Simulation summary

* ordered ZnSe0.25S0.75 (#160): r2SCAN magnetic moment 0.00 μB per atom